DFT results

With PET-MAD-S 1.6 (machine-learned potential), we obtain for C₂S₂YZr₃ (P3m1, No. 156) a bulk modulus of 138 GPa.